amorphous oxide with a metal composition of In:Ga:Zn = 2:1:1, O atom (of a hydroxyl; neighbours Zn at 1.98 Å (which has 5 O), In at 2.06 Å (5 O); H at 0.985 Å; 0.98 Å from the defect) at interstitial H (charge +1; as a hydroxyl; nearest metals Zn at 2.5 Å, In at 2.5 Å, In at 2.6 Å, Ga at 2.7 Å and In at 3.1 Å), broadening of 1 eV, energy axis shifted so the ZnO peak matches experiment
functional: r²SCAN with a full core hole
remark: such values missed their lab check; a learned potential made the glass
oxygen K-edge photoabsorption onset (defined by σ reaching 0.25 Mb): 532.90 eV
centre of gravity of the oxygen K-edge X-ray absorption spectrum over 528–548 eV: 539.57 eV
O K-edge XAS peak position (1st of 2 peaks): 538.4 eV
photon energy of O K-edge absorption peak 2 of 2: 541.7 eV

4H-SiC, hydrogen at an interstitial site, 4H polytype, charge 0, spin 1/2, about C3v symmetry, nucleus: C with 4 Si at 1.88 to 1.89 Å, 2.31 Å from the atom with the most spin, mean of 3 alike
functional: r²SCAN on HSE06 geometries
remark: this charge is never the stable one; in a test radical the isotropic part was over 25% off the all-electron value
¹³C Fermi contact term a: 20.2 MHz
¹³C anisotropic hyperfine parameter b (A∥ = a + 2b): 4.40 MHz

P21/c-phase HfO2 doped with silicon (6.25% of cations) and containing uncompensated oxygen vacancies (1.56% of oxygen sites), 0 GPa, Hf30Si2O63 quasirandom supercell, single configuration
functional: r2SCAN meta-GGA
remark: not checked against measurements
mean static dielectric constant at fixed strain: 17.7
mean optical dielectric constant: 4.55
smallest principal component of the clamped static dielectric tensor: 15.0
intermediate principal component of the static permittivity tensor (clamped): 18.0
highest principal static relative permittivity at constant strain: 20.2

adsorbed COS on the clean (001) surface of C54-TiSi2, intact molecule, surface coverage 0.64 nm^-2
functional: optB88-vdW
remark: not checked against measurements; partly dissociated, with a bond stretched by over 18%; the thin slab distorts; the surface is metastable, as it has a lower form
adsorbate binding energy Eb (more negative = stronger binding): -2.39 eV

CuAu-type In0.5Ga0.5As, phosphorus at an interstitial site, ordered phase of the alloy, lowest-energy point on the hopping path
functional: r2SCAN meta-GGA
remark: a rival form or path lies close; not checked against measurements
lowest of the three principal elastic dipole components, charge +1, Fermi level pinned to the VBM (positive = lattice dilation): 4.5 eV
middle eigenvalue of the elastic dipole tensor, charge state +1, EF at the valence band maximum (positive for lattice expansion): 9.2 eV
P1 in the +1 charge state for EF = Ev (elastic dipole principal values ordered P1 ≥ P2 ≥ P3, positive for dilatation of the crystal): 18.9 eV

clean (111) facet of Cu, reaction [C2H3O2]* + HfCp(NMe2)3 → NMe2* + [C2H3O2]Hf(C5H5)(NMe2)2* (HfCp(NMe2)3 = (cyclopentadienyl)tris(dimethylamido)hafnium) at a full inhibitor layer of acetic acid (bound by AcOH → C2H3O2* + ½ H2; 6.7 per nm²), less one molecule per cell,, 10 Pa gas pressure, 1.48 nm² cell
functional: transition-state theory on optB88-vdW//r²SCAN+rVV10
remark: not checked against measurements; an unconfirmed saddle; with estimated vibrations
log10[k(250 °C)/s⁻¹] for the adsorbed precursor state reacting: -2.1

hydroxylated (0001) surface of α-Al2O3 at a bridging OH coverage of 15.3 nm⁻², band of the C-H stretch of CH3 bonded to O (one mode per cell) at the reacting site after the step O-H* + Hf(OMe)4 → O-Hf(OMe)3* + MeOH, 1.4 nm² surface cell
functional: DFT (PBEsol)
remark: not checked against measurements; the product may have lower forms; rough, from few k-points
sum of the two in-plane components of the infrared intensity per cell: 38 km/mol

a-In-Zn-O (cation ratio In:Zn = 1:1), O atom (bonded to 3 In and 1 Zn; 3.59 Å from the defect) at interstitial H (charge -1; as a hydroxyl; nearest metals Zn at 2.4 Å, Zn at 2.5 Å, In at 2.5 Å, In at 2.6 Å and In at 2.7 Å)
functional: HSE06 on r²SCAN geometries
remark: such values missed their lab check; a learned potential made the glass; it may ionize in a larger cell; metals trap two of the electrons, and in HSE06 such forms are almost never as stable as charge +1; includes a lasting rearrangement of the glass
¹⁷O quadrupolar coupling constant C_Q: 2.56 MHz

Rh(acac)3 → Rh(CH3C(O)CHC(CH2)O)(acac)2 + H (reactant and products adsorbed on Rh(111)), acac: acetylacetonate
functional: optB88-vdW//rev-vdW-DF2
remark: this method puts whole depositions too far uphill
reaction energy with each species adsorbed separately: -1.04 eV

Mo(NH2)(HF)F3 adsorbed on the Mo/N-terminated (001) surface of β-Mo2N
functional: rev-vdW-DF2
remark: this method missed its lab check
E_f (vs. Mo(s), HF(g), NH3(g), H2(g)): -5.40 eV

freestanding (011)-oriented monoclinic Hf0.5Zr0.5O2 (P21/c) thin film with a thickness of 7 cation layers, plane-by-plane Hf/Zr ordering, uncovered surfaces
functional: LDA on r²SCAN+rVV10 geometries
remark: not checked against measurements
E_surf (mean of both faces): 1.94 J/m^2
energy with respect to the bulk monoclinic (P21/c) phase: 649.1 meV per cation
unsigned vacuum potential jump ΔV_vac between opposite faces: 0.38 eV

3C-SiC (F-43m) with As on 0.926% of the C sites (4.5×10²⁰ cm⁻³), periodic array of neutral dopants, at the undoped r2SCAN lattice, no spin-orbit coupling
functional: LAK on r²SCAN geometries
remark: not checked against measurements
doping-induced shift of the lowest level of the split conduction band edge: -0.169 eV
spectral weight carried by the lowest level arising from the conduction-band-edge splitting: 33 %
doping-induced shift of the second-lowest level of the split conduction band edge: -0.003 eV
spectral weight of the second-lowest CBM-derived level: 67 %

amorphous SiO2 with 4.1 OH per nm², reaction [C2F3O2]* + Mo(CO)6 → [C2F3O2]Mo(CO)5* + CO at a full inhibitor layer of CF3COOH (bound by CF3COOH + OH* → C2O2F3* + H2O; 3.4 per nm²), less one molecule per cell,, 1.45 nm² cell
functional: ωB97M-V//r²SCAN+rVV10
remark: not checked against measurements; one patch of a glass that a learned potential made; the slab has a lower form
reaction energy from the separated reactants to the adsorbed products: 0.47 eV

gadolinium-doped Hf0.5Zr0.5O2 in the polar Pca2_1 phase, Gd on 18.8% of cation sites with compensating V_O on 4.69% of O sites, 0 GPa, Hf13Zr13Gd6O61 quasirandom supercell, single configuration
functional: r2SCAN meta-GGA
remark: not checked against measurements; the polar phase is strongly distorted; a more distorted form of the stress-free polar phase is lower
mean optical dielectric constant: 4.67

c-Si, lithium at an interstitial site complexed with a silicon vacancy, overall spin moment 2 μB when the defect charge is -1, 1 μB when it is -2
functional: HSE06 hybrid DFT
remark: the spin is unsure; such values missed their lab check
relaxation energy in charge state -1, from the equilibrium geometry of charge state -2: 0.17 eV
Huang-Rhys parameter for charge state -1, from the relaxed geometry of charge state -2: 7.7
effective phonon energy ħΩ in charge state -1, along the -1/-2 configuration coordinate: 22 meV
relaxation energy in charge state -2, from the equilibrium geometry of charge state -1: 0.17 eV
Huang-Rhys parameter for charge state -2, from the relaxed geometry of charge state -1: 7.4
effective phonon energy ħΩ in charge state -2, along the -1/-2 configuration coordinate: 23 meV

amorphous HfO2 with 6.7 OH groups/nm², surface Hf atom (bonded to 6 O, and to S of the adsorbate; 3.3 Å below the adsorbate-free surface's top heavy atom) beside intact adsorbed MeSH, adsorption density 0.84 nm⁻²
functional: r²SCAN ΔSCF on r²SCAN+rVV10 geometries
remark: its lab check passed, but had no case like this; one small patch, and a learned potential made the glass; its calibration, in a metal, may not carry over; less sure for a transition metal in a compound
Hf 4f7/2 core-level binding energy (CLBE, from the surface's pre-adsorption vacuum level, aligned to one measured peak): 20.73 eV

β-Si3N4, substitutional niobium on the silicon site, lowest-energy configuration for each charge state
functional: HSE06 hybrid DFT
remark: the supercell may bias an open shell's anisotropy; not checked against measurements
lowest of the three principal elastic dipole components, charge -1, Fermi level pinned to the VBM (positive = lattice dilation): 9.8 eV
middle eigenvalue of the elastic dipole tensor, charge state -1, EF at the valence band maximum (positive for lattice expansion): 23.3 eV
P1 in the -1 charge state for EF = Ev (elastic dipole principal values ordered P1 ≥ P2 ≥ P3, positive for dilatation of the crystal): 24.2 eV

the gas-phase dissociation tmeda → (CH3)2NCHCH2N(CH3)2 + H, parent molecule: tetramethylethylenediamine
functional: r²SCAN-D4//ωB97X-D3(BJ)
remark: not checked against measurements
energy required to break the bond at T = 0 K: 3.55 eV

polar orthorhombic (Pca21) Hf0.5Zr0.5O2 with Co on 3.12% of the cation sites and compensating vacancies on 1.56% of the O sites, stress-free, one quasi-random Zr16Hf15CoO63 cell, single domain, axis 1 the long one and 3 along the polarization as counted from fluorite
functional: r2SCAN meta-GGA
remark: not checked against measurements
elastic constant C11: 349 GPa
elastic constant C22: 385 GPa
elastic constant C33: 388 GPa
elastic constant C23: 126 GPa
elastic constant C13: 104 GPa
elastic constant C12: 133 GPa

amorphous oxide with a metal composition of In:Ga:Zn = 1:3:6, H that isn't a hydroxyl's at an O vacancy holding one H (charge 0; with one electron trapped on metals)
functional: r2SCAN meta-GGA
remark: not checked against measurements; a learned potential made the glass; such forms are almost never the stable ones; some sites may ionize in a larger cell
average isotropic ¹H hyperfine coupling constant over 14 sites: 75 MHz
isotropic part of the hydrogen-1 hyperfine tensor (lowest of 14 sites): 3 MHz
isotropic part of the ¹H hyperfine tensor (highest value among 14 sites): 231 MHz
¹H isotropic HFCC std. dev. (1σ, 14 sites): 81 MHz
isotropic ¹H hyperfine coupling (mean over the 5 sites where it's bonded to 1 Ga and 1 Zn): 69 MHz
isotropic ¹H hyperfine coupling (mean over the 3 sites where it's bonded to 1 Ga and 2 Zn): 75 MHz

substitutional N at the O site in a-InGaZnO with In:Ga:Zn = 4:2:3, O site with O–In bonds of 2.05, 2.10 and 2.11 Å before defect formation, εF at the CBM, μ = ½E(N2) and ½E(O2)
functional: HSE06 (relaxed in HSE06)
remark: a learned potential made the glass; not checked against measurements, and a related check on crystals missed; one site in one model
energy of formation for charge state +1: 5.59 eV
energy of formation for charge state 0: 4.48 eV
energy of formation for charge state -1: 4.30 eV

zinc blende GaN doped with 25% Sc on the cation sites, 0 GPa, Ga36Sc12N48 quasirandom supercell, single configuration
functional: DFT-LDA
remark: not checked against measurements
total energy relative to the wurtzite structure: 19.3 meV per formula unit

gas-phase dissociation SiCl(NMe2)⁺ → SiCl + NMe2⁺
functional: ωB97M-V//ωB97X-D3(BJ)
remark: not checked against measurements; a ground state's spin is unsure; the ion is taken intact, though it has a lower isomer
dissociation energy at 0 K: 4.25 eV

the reaction SiCl3N(C(CH3)(NCH(CH3)2))(CH(CH3)2)* → iPr-amd* + SiCl3* on Si-terminated NiSi2(111), iPr-amd: N,N'-diisopropylacetamidinate
functional: optB88-vdW//rev-vdW-DF2
remark: the same calculation in rev-vdW-DF2 missed its lab check; a lower, chelated state may have been missed; the saddle is mainly another motion than the bond's breaking
ETS − EIS, with the adsorbed reactant as initial state: 0.80 eV